crystal	symmetry	system	functional	result
Al1 As3 In3 Sb1	Pmm2	-	DFT-LDA	lowest q = 0 optical phonon frequency ν_opt (minus sign if imaginary) 49.68 cm⁻¹
ZnCd2STe2	C222	-	PET-OMat-S (machine-learned potential)	lowest q = 0 optical phonon frequency ν_opt (minus sign if imaginary) 29.42 cm⁻¹
Ba1 H6 Pd1	R3̄m	fixed SrPdH₆ cell	DFT (r2SCAN)	lowest q = 0 optical phonon frequency ν_opt (minus sign if imaginary) 111.2 cm⁻¹
ordered Rb₀.₆Li₀.₄I	Imm2	fixed Cs₃Li₂I₅ cell	DFT (PBEsol)	lowest q = 0 optical phonon frequency ν_opt (minus sign if imaginary) 15.65 cm⁻¹; average ε∞ 3.261; isotropically averaged refractive index n(λ → ∞) 1.806
ordered Hg₀.₂₅Zn₀.₇₅S	R3m	-	DFT (r2SCAN)	lowest q = 0 optical phonon frequency ν_opt (minus sign if imaginary) 27.82 cm⁻¹; lattice thermal conductivity (κxx + κyy + κzz)/3 at 300 K 2.727 W/(m·K); κL (⊥ c, 300 K) 3.550 W/(m·K); average lattice thermal conductivity of the isotopically pure crystal at 300 K 2.822 W/(m·K)
O6 Sc1 Ta1 Zr1	P4₂nm	(001) plane strained biaxially by +2.4%, remaining dimensions unchanged	hybrid DFT (HSE06)	lowest q = 0 optical phonon frequency ν_opt (minus sign if imaginary) 50.84 cm⁻¹
RbNaI2O6	Pm	-	DFT (r2SCAN)	lowest q = 0 optical phonon frequency ν_opt (minus sign if imaginary) -55.89 cm⁻¹; average ε∞ 3.207; isotropically averaged refractive index n(λ → ∞) 1.791
Ba1 Fe2 O6 Sr1	Fm3̄m	-	hybrid DFT (HSE06)	lowest q = 0 optical phonon frequency ν_opt (minus sign if imaginary) -192.6 cm⁻¹
Ruddlesden-Popper Ba₂SnO₄	-	-	r2SCAN+D3(BJ)	lowest q = 0 optical phonon frequency ν_opt (minus sign if imaginary) 92.96 cm⁻¹; average ε∞ 3.990; isotropically averaged refractive index n(λ → ∞) 1.998; linear birefringence (e-ray index minus o-ray index) 0.030
C4 Ca1 Y1	Cmmm	+3% axial strain along [001] at fixed cross-section	hybrid DFT (HSE06)	lowest q = 0 optical phonon frequency ν_opt (minus sign if imaginary) 97.56 cm⁻¹
Cs1 Li2 Rb1 Te2	P4mm	-	DFT (r2SCAN)	lowest q = 0 optical phonon frequency ν_opt (minus sign if imaginary) 52.12 cm⁻¹; average ε∞ 4.164; isotropically averaged refractive index n(λ → ∞) 2.041; linear birefringence (e-ray index minus o-ray index) -0.081
Ag1 Te1 Tl1	Pnma	+1.6% biaxial strain parallel to (001)	DFT (PBEsol)	lowest q = 0 optical phonon frequency ν_opt (minus sign if imaginary) 22.53 cm⁻¹
InAl4PAs4	R3m	-	SevenNet-l3i5 (machine-learned potential)	lowest q = 0 optical phonon frequency ν_opt (minus sign if imaginary) 40.61 cm⁻¹
Hg2Zn3Se4Te	R3m	-	DFT (PBEsol)	lowest q = 0 optical phonon frequency ν_opt (minus sign if imaginary) 19.18 cm⁻¹
Al1 As3 Ga3 Sb1	Amm2	-	DFT (r2SCAN)	lowest q = 0 optical phonon frequency ν_opt (minus sign if imaginary) 53.02 cm⁻¹
BaMoSbO6	P312	-	SevenNet-l3i5 (machine-learned potential)	lowest q = 0 optical phonon frequency ν_opt (minus sign if imaginary) -123.0 cm⁻¹
BaZn3In	I4mm	-	DFT (PBEsol)	lowest q = 0 optical phonon frequency ν_opt (minus sign if imaginary) 36.80 cm⁻¹
CdSiP2	I-42d	-	DFT (r2SCAN)	lowest q = 0 optical phonon frequency ν_opt (minus sign if imaginary) 69.37 cm⁻¹
Al4 As7 In4 Sb1	R3m	-	PET-MAD-S 1.6 (machine-learned potential)	lowest q = 0 optical phonon frequency ν_opt (minus sign if imaginary) 25.68 cm⁻¹
ordered Cd₀.₆Hg₀.₄S	R3m	uniaxial strain ε = -2% along [0001]	SevenNet-l3i5+D3(BJ) (machine-learned potential)	lowest q = 0 optical phonon frequency ν_opt (minus sign if imaginary) 18.70 cm⁻¹
MgAs2O6	P-31m	-	rev-vdW-DF2	lowest q = 0 optical phonon frequency ν_opt (minus sign if imaginary) 183.4 cm⁻¹
Al3 As1 Ga1 N3	P3m1	-2.4% biaxial strain parallel to (0001)	PET-OMAD-S (machine-learned potential)	lowest q = 0 optical phonon frequency ν_opt (minus sign if imaginary) 78.47 cm⁻¹
Ba1 Cu1 Se3 Y1	Cmcm	-2% biaxial strain parallel to (001)	DFT (PBEsol)	lowest q = 0 optical phonon frequency ν_opt (minus sign if imaginary) 48.26 cm⁻¹
Hf1 Ni1 Pt2	P4/mmm	-	hybrid DFT (HSE06)	lowest q = 0 optical phonon frequency ν_opt (minus sign if imaginary) 106.1 cm⁻¹